Relaxed structures from a DFT study of CCHCHC adsorbed on Rh(211) precovered with 5.6 O per nm²

They can include metastable forms and reference structures, such as a clean host or a free molecule. Learned potentials proposed many of the starting structures, and made any amorphous part.

A slab (C4H2O6Rh72), relaxed in rev-vdW-DF2 with the first 36 atoms held:
84
Lattice="10.4379 0 0 -2.0876 10.227 0 0 0 25" pbc="T T F"
Rh 9.394 0.852 6
Rh 7.307 2.557 6
Rh 5.219 4.261 6
Rh 3.131 5.966 6
Rh 1.044 7.67 6
Rh -1.044 9.375 6
Rh 3.479 0 6.778
Rh 1.392 1.704 6.778
Rh -0.696 3.409 6.778
Rh 7.654 5.114 6.778
Rh 5.567 6.818 6.778
Rh 3.479 8.523 6.778
Rh 5.915 0.852 7.556
Rh 3.827 2.557 7.556
Rh 1.74 4.261 7.556
Rh -0.348 5.966 7.556
Rh 8.002 7.67 7.556
Rh 5.915 9.375 7.556
Rh 0 0 8.334
Rh 8.35 1.704 8.334
Rh 6.263 3.409 8.334
Rh 4.175 5.114 8.334
Rh 2.088 6.818 8.334
Rh 0 8.523 8.334
Rh 2.436 0.852 9.112
Rh 0.348 2.557 9.112
Rh 8.698 4.261 9.112
Rh 6.611 5.966 9.112
Rh 4.523 7.67 9.112
Rh 2.436 9.375 9.112
Rh 6.959 0 9.89
Rh 4.871 1.704 9.89
Rh 2.783 3.409 9.89
Rh 0.696 5.114 9.89
Rh -1.392 6.818 9.89
Rh 6.959 8.523 9.89
Rh 7.323 2.53 10.612
Rh 5.203 4.249 10.637
Rh 1.043 7.652 10.649
Rh -1.044 9.381 10.614
Rh 9.399 0.831 10.68
Rh 3.12 5.96 10.664
Rh 9.725 3.386 11.435
Rh 7.645 5.098 11.394
Rh 5.533 6.805 11.449
Rh 3.482 8.518 11.391
Rh 1.382 10.212 11.402
Rh 1.368 1.679 11.454
Rh 3.797 2.549 12.149
Rh 5.9 0.838 12.192
Rh 1.757 4.275 12.189
Rh -0.341 5.973 12.163
Rh 7.991 7.672 12.171
Rh 5.908 9.378 12.163
Rh 0.014 8.524 12.917
Rh 6.296 3.384 13.001
Rh 8.371 1.755 13.09
Rh 2.057 6.75 13.085
Rh -2.06 10.211 13.092
Rh 4.155 5.022 13.165
Rh 2.499 0.809 13.749
Rh 8.707 4.345 13.733
Rh 2.417 9.363 13.718
Rh 0.311 2.512 13.763
Rh 6.569 5.955 13.77
Rh 4.461 7.603 13.898
Rh 6.978 0.05 14.505
C 5.524 4.452 14.513
Rh 4.864 1.788 14.633
C 6.973 2.09 14.583
Rh 2.68 3.342 14.601
Rh 0.675 5.105 14.553
Rh -1.393 7.004 14.566
Rh 6.887 8.509 14.582
O 2.627 7.693 14.724
O -1.671 8.96 14.798
O 9.304 5.289 15.402
O 3.073 1.542 15.486
O 0.909 3.35 15.468
O 5.199 8.609 15.504
C 5.566 3.701 15.747
C 6.503 2.629 15.844
H 5.032 4.053 16.637
H 6.77 2.193 16.811

A slab (C4H2O6Rh72), relaxed in rev-vdW-DF2 with the first 36 atoms held:
84
Lattice="10.4379 0 0 -2.0876 10.227 0 0 0 25" pbc="T T F"
Rh 9.394 0.852 6
Rh 7.307 2.557 6
Rh 5.219 4.261 6
Rh 3.131 5.966 6
Rh 1.044 7.67 6
Rh -1.044 9.375 6
Rh 3.479 0 6.778
Rh 1.392 1.704 6.778
Rh -0.696 3.409 6.778
Rh 7.654 5.114 6.778
Rh 5.567 6.818 6.778
Rh 3.479 8.523 6.778
Rh 5.915 0.852 7.556
Rh 3.827 2.557 7.556
Rh 1.74 4.261 7.556
Rh -0.348 5.966 7.556
Rh 8.002 7.67 7.556
Rh 5.915 9.375 7.556
Rh 0 0 8.334
Rh 8.35 1.704 8.334
Rh 6.263 3.409 8.334
Rh 4.175 5.114 8.334
Rh 2.088 6.818 8.334
Rh 0 8.523 8.334
Rh 2.436 0.852 9.112
Rh 0.348 2.557 9.112
Rh 8.698 4.261 9.112
Rh 6.611 5.966 9.112
Rh 4.523 7.67 9.112
Rh 2.436 9.375 9.112
Rh 6.959 0 9.89
Rh 4.871 1.704 9.89
Rh 2.783 3.409 9.89
Rh 0.696 5.114 9.89
Rh -1.392 6.818 9.89
Rh 6.959 8.523 9.89
Rh 7.31 2.536 10.615
Rh 5.206 4.256 10.63
Rh 3.141 5.969 10.63
Rh 1.034 7.661 10.635
Rh 9.399 0.85 10.659
Rh -1.043 9.373 10.688
Rh 1.386 1.701 11.422
Rh 7.643 5.101 11.389
Rh 3.477 8.527 11.434
Rh 1.374 10.216 11.411
Rh 9.727 3.395 11.468
Rh 5.552 6.795 11.463
Rh 5.928 9.396 12.15
Rh 5.914 0.834 12.154
Rh 3.771 2.556 12.187
Rh 1.733 4.283 12.181
Rh -0.339 5.957 12.159
Rh 7.97 7.686 12.186
Rh 2.167 6.831 12.937
Rh 6.242 3.357 13.003
Rh 8.327 1.77 13.081
Rh 4.144 5.099 13.084
Rh 0.034 8.437 13.058
Rh 8.305 10.204 13.079
Rh 0.279 2.575 13.834
Rh 8.732 4.304 13.764
Rh 4.469 7.679 13.771
Rh 2.417 9.393 13.752
Rh 2.421 0.793 13.857
Rh 6.55 5.896 13.853
Rh 7.014 0.039 14.516
Rh 2.734 3.46 14.495
C 5.369 4.374 14.484
Rh 8.918 6.836 14.53
Rh 6.885 8.475 14.485
Rh 4.815 1.72 14.612
C 6.902 2.093 14.574
Rh 0.793 5.449 14.638
O 0.629 0.813 14.731
O 0.315 7.38 14.82
O 3.703 0.178 15.272
O 7.88 5.353 15.274
O 1.03 3.673 15.388
O 5.173 8.536 15.456
C 5.412 3.642 15.732
C 6.396 2.605 15.834
H 4.89 4.003 16.625
H 6.671 2.177 16.802

A slab (C4H2O6Rh72), relaxed in rev-vdW-DF2 with the first 36 atoms held:
84
Lattice="10.4379 0 0 -2.0876 10.227 0 0 0 25" pbc="T T F"
Rh 9.394 0.852 6
Rh 7.307 2.557 6
Rh 5.219 4.261 6
Rh 3.131 5.966 6
Rh 1.044 7.67 6
Rh -1.044 9.375 6
Rh 3.479 0 6.778
Rh 1.392 1.704 6.778
Rh -0.696 3.409 6.778
Rh 7.654 5.114 6.778
Rh 5.567 6.818 6.778
Rh 3.479 8.523 6.778
Rh 5.915 0.852 7.556
Rh 3.827 2.557 7.556
Rh 1.74 4.261 7.556
Rh -0.348 5.966 7.556
Rh 8.002 7.67 7.556
Rh 5.915 9.375 7.556
Rh 0 0 8.334
Rh 8.35 1.704 8.334
Rh 6.263 3.409 8.334
Rh 4.175 5.114 8.334
Rh 2.088 6.818 8.334
Rh 0 8.523 8.334
Rh 2.436 0.852 9.112
Rh 0.348 2.557 9.112
Rh 8.698 4.261 9.112
Rh 6.611 5.966 9.112
Rh 4.523 7.67 9.112
Rh 2.436 9.375 9.112
Rh 6.959 0 9.89
Rh 4.871 1.704 9.89
Rh 2.783 3.409 9.89
Rh 0.696 5.114 9.89
Rh -1.392 6.818 9.89
Rh 6.959 8.523 9.89
Rh 7.323 2.543 10.61
Rh 5.178 4.262 10.649
Rh 3.123 5.954 10.642
Rh 1.058 7.685 10.604
Rh -1.048 9.376 10.624
Rh 9.397 0.823 10.676
Rh 3.465 0.005 11.426
Rh 1.378 1.696 11.395
Rh 7.649 5.112 11.427
Rh 5.549 6.803 11.406
Rh 3.473 8.517 11.433
Rh 9.725 3.391 11.467
Rh 5.926 0.86 12.144
Rh 3.83 2.522 12.189
Rh 1.714 4.273 12.194
Rh -0.342 5.985 12.175
Rh 8.014 7.653 12.173
Rh 5.893 9.395 12.178
Rh 2.072 6.85 12.92
Rh 0.057 8.513 12.908
Rh 6.31 3.405 12.976
Rh 8.358 1.665 13.146
Rh 8.355 10.141 13.061
Rh 4.077 5.052 13.222
Rh 2.451 0.819 13.732
Rh 4.474 7.667 13.739
Rh 0.335 2.451 13.761
Rh 2.392 9.362 13.764
Rh 8.741 4.244 13.885
Rh 6.549 5.951 13.887
C 7.504 2.81 14.521
C 5.464 4.387 14.472
Rh 6.849 8.539 14.542
Rh 4.799 10.158 14.486
Rh 2.664 3.265 14.611
Rh 0.835 5.269 14.612
Rh -1.311 7.053 14.581
Rh 4.939 1.737 14.669
O -1.734 8.998 14.796
O 2.764 5.184 14.926
O 1.541 1.774 15.22
O 5.651 7.175 15.264
O -0.938 5.33 15.403
O 3.063 10.123 15.472
C 6.635 2.68 15.684
C 5.505 3.584 15.68
H 6.972 2.197 16.608
H 4.965 3.853 16.592

A slab (C4H2O6Rh72), relaxed in rev-vdW-DF2 with the first 36 atoms held:
84
Lattice="10.4379 0 0 -2.0876 10.227 0 0 0 25" pbc="T T F"
Rh 9.394 0.852 6
Rh 7.307 2.557 6
Rh 5.219 4.261 6
Rh 3.131 5.966 6
Rh 1.044 7.67 6
Rh -1.044 9.375 6
Rh 3.479 0 6.778
Rh 1.392 1.704 6.778
Rh -0.696 3.409 6.778
Rh 7.654 5.114 6.778
Rh 5.567 6.818 6.778
Rh 3.479 8.523 6.778
Rh 5.915 0.852 7.556
Rh 3.827 2.557 7.556
Rh 1.74 4.261 7.556
Rh -0.348 5.966 7.556
Rh 8.002 7.67 7.556
Rh 5.915 9.375 7.556
Rh 0 0 8.334
Rh 8.35 1.704 8.334
Rh 6.263 3.409 8.334
Rh 4.175 5.114 8.334
Rh 2.088 6.818 8.334
Rh 0 8.523 8.334
Rh 2.436 0.852 9.112
Rh 0.348 2.557 9.112
Rh 8.698 4.261 9.112
Rh 6.611 5.966 9.112
Rh 4.523 7.67 9.112
Rh 2.436 9.375 9.112
Rh 6.959 0 9.89
Rh 4.871 1.704 9.89
Rh 2.783 3.409 9.89
Rh 0.696 5.114 9.89
Rh -1.392 6.818 9.89
Rh 6.959 8.523 9.89
Rh 7.316 2.528 10.623
Rh 5.205 4.25 10.638
Rh 3.141 5.964 10.635
Rh 1.041 7.656 10.629
Rh 9.403 0.835 10.688
Rh -1.04 9.366 10.671
Rh 7.646 5.099 11.39
Rh 3.471 8.526 11.436
Rh 1.379 10.221 11.384
Rh 1.36 1.676 11.472
Rh 9.716 3.393 11.458
Rh 5.56 6.792 11.465
Rh -0.346 5.951 12.148
Rh 5.913 0.849 12.162
Rh 3.783 2.563 12.174
Rh 1.753 4.284 12.154
Rh 7.969 7.681 12.171
Rh 5.91 9.392 12.157
Rh 2.145 6.808 12.927
Rh 6.271 3.365 13.013
Rh 0.065 8.441 12.998
Rh 8.371 1.758 13.114
Rh 4.152 5.087 13.1
Rh -2.044 10.202 13.123
Rh 2.469 0.843 13.75
Rh 4.451 7.676 13.75
Rh 0.315 2.581 13.767
Rh 8.736 4.35 13.775
Rh 2.408 9.399 13.754
Rh 6.549 5.926 13.878
Rh 6.961 0.055 14.516
Rh 2.691 3.442 14.487
C 5.392 4.38 14.492
Rh 4.794 1.754 14.636
C 6.912 2.099 14.578
Rh 0.763 5.356 14.618
Rh 8.932 6.944 14.584
Rh 6.804 8.562 14.64
O 0.456 7.287 14.749
O -1.802 9.042 14.833
O 3.627 0.212 15.231
O 7.925 5.405 15.271
O 0.955 3.556 15.387
O 5.023 8.507 15.446
C 5.426 3.644 15.739
C 6.408 2.605 15.841
H 4.899 4.004 16.629
H 6.68 2.17 16.807

A slab (C4H2O6Rh72), relaxed in rev-vdW-DF2 with the first 36 atoms held:
84
Lattice="10.4379 0 0 -2.0876 10.227 0 0 0 25" pbc="T T F"
Rh 9.394 0.852 6
Rh 7.307 2.557 6
Rh 5.219 4.261 6
Rh 3.131 5.966 6
Rh 1.044 7.67 6
Rh -1.044 9.375 6
Rh 3.479 0 6.778
Rh 1.392 1.704 6.778
Rh -0.696 3.409 6.778
Rh 7.654 5.114 6.778
Rh 5.567 6.818 6.778
Rh 3.479 8.523 6.778
Rh 5.915 0.852 7.556
Rh 3.827 2.557 7.556
Rh 1.74 4.261 7.556
Rh -0.348 5.966 7.556
Rh 8.002 7.67 7.556
Rh 5.915 9.375 7.556
Rh 0 0 8.334
Rh 8.35 1.704 8.334
Rh 6.263 3.409 8.334
Rh 4.175 5.114 8.334
Rh 2.088 6.818 8.334
Rh 0 8.523 8.334
Rh 2.436 0.852 9.112
Rh 0.348 2.557 9.112
Rh 8.698 4.261 9.112
Rh 6.611 5.966 9.112
Rh 4.523 7.67 9.112
Rh 2.436 9.375 9.112
Rh 6.959 0 9.89
Rh 4.871 1.704 9.89
Rh 2.783 3.409 9.89
Rh 0.696 5.114 9.89
Rh -1.392 6.818 9.89
Rh 6.959 8.523 9.89
Rh 1.034 7.666 10.614
Rh -1.044 9.396 10.617
Rh 9.377 0.842 10.656
Rh 7.303 2.547 10.659
Rh 5.207 4.26 10.694
Rh 3.108 5.952 10.678
Rh 1.371 1.696 11.431
Rh 9.729 3.388 11.407
Rh 7.652 5.098 11.435
Rh 3.47 8.507 11.382
Rh 1.397 10.225 11.418
Rh 5.547 6.771 11.468
Rh 5.909 0.858 12.173
Rh 3.839 2.553 12.166
Rh 1.741 4.218 12.164
Rh -0.37 5.979 12.155
Rh 8.034 7.694 12.155
Rh 5.934 9.351 12.172
Rh -0.009 8.583 12.896
Rh 0.002 0.017 13.005
Rh 1.979 6.854 13
Rh 8.301 1.686 13.122
Rh 6.283 3.416 13.13
Rh 4.097 5.138 13.122
Rh 2.41 0.788 13.729
Rh 4.477 7.62 13.724
Rh 2.419 9.331 13.731
Rh 0.328 2.481 13.765
Rh 8.824 4.323 13.82
Rh 6.625 6.093 13.845
Rh 7.023 8.65 14.477
Rh 4.881 10.102 14.525
Rh 4.91 1.648 14.552
Rh 2.856 3.231 14.647
Rh 0.858 4.998 14.627
Rh -1.105 7.017 14.637
C 6.927 1.841 14.692
C 6.994 4.406 14.679
O 0.852 6.963 14.768
O 2.984 5.106 14.876
O 3.652 8.682 15.186
O -0.351 3.576 15.257
O 7.555 7.06 15.433
O 3.1 1.474 15.452
C 6.993 2.486 15.998
C 7 3.858 16
H 7.092 1.888 16.908
H 7.069 4.487 16.89

A slab (O6Rh72), relaxed in rev-vdW-DF2 with the first 36 atoms held:
78
Lattice="10.4379 0 0 -2.0876 10.227 0 0 0 25" pbc="T T F"
Rh 9.394 0.852 6
Rh 7.307 2.557 6
Rh 5.219 4.261 6
Rh 3.131 5.966 6
Rh 1.044 7.67 6
Rh -1.044 9.375 6
Rh 3.479 0 6.778
Rh 1.392 1.704 6.778
Rh -0.696 3.409 6.778
Rh 7.654 5.114 6.778
Rh 5.567 6.818 6.778
Rh 3.479 8.523 6.778
Rh 5.915 0.852 7.556
Rh 3.827 2.557 7.556
Rh 1.74 4.261 7.556
Rh -0.348 5.966 7.556
Rh 8.002 7.67 7.556
Rh 5.915 9.375 7.556
Rh 0 0 8.334
Rh 8.35 1.704 8.334
Rh 6.263 3.409 8.334
Rh 4.175 5.114 8.334
Rh 2.088 6.818 8.334
Rh 0 8.523 8.334
Rh 2.436 0.852 9.112
Rh 0.348 2.557 9.112
Rh 8.698 4.261 9.112
Rh 6.611 5.966 9.112
Rh 4.523 7.67 9.112
Rh 2.436 9.375 9.112
Rh 6.959 0 9.89
Rh 4.871 1.704 9.89
Rh 2.783 3.409 9.89
Rh 0.696 5.114 9.89
Rh -1.392 6.818 9.89
Rh 6.959 8.523 9.89
Rh 3.139 5.963 10.631
Rh 1.038 7.657 10.63
Rh 9.406 0.839 10.682
Rh 7.304 2.546 10.658
Rh 5.214 4.249 10.657
Rh -1.049 9.351 10.68
Rh 9.728 3.4 11.444
Rh 7.647 5.105 11.385
Rh 5.563 6.802 11.437
Rh 3.472 8.517 11.425
Rh 1.379 10.216 11.383
Rh 1.364 1.671 11.463
Rh 5.933 0.859 12.168
Rh 3.816 2.584 12.171
Rh 1.748 4.277 12.159
Rh -0.351 5.936 12.167
Rh 7.962 7.669 12.172
Rh 5.909 9.394 12.154
Rh 2.14 6.818 12.925
Rh 6.243 3.363 13.022
Rh 4.173 5.118 13.017
Rh 0.05 8.424 13.012
Rh 8.371 1.711 13.051
Rh -2.013 10.193 13.138
Rh 6.549 5.909 13.746
Rh 4.477 7.643 13.742
Rh 2.416 9.38 13.739
Rh 2.468 0.85 13.756
Rh 0.312 2.562 13.756
Rh 8.642 4.254 13.767
Rh 4.836 1.71 14.419
Rh 6.911 0.051 14.451
Rh 2.814 3.46 14.46
Rh 0.763 5.341 14.601
Rh 8.911 6.878 14.606
Rh 6.825 8.576 14.623
O 0.407 7.258 14.758
O -1.789 9.026 14.835
O 3.684 0.235 15.213
O 7.782 5.358 15.198
O 1.062 3.549 15.321
O 5.053 8.562 15.42
